At the PBEsol on HSE06 geometries level, the Sb–Zn complex (Sb_Sn–Zn_Sn) in rutile SnO2 (charge 0, spin 1/2, about Cs symmetry, nucleus: Sb with 6 O at 1.94 to 2.03 Å, part of the defect, 4.99 Å from the atom with the most spin) shows a ¹²¹Sb nuclear quadrupole coupling constant of -59.8 MHz and a Voronoi spin population of the atom of 0.000 electrons.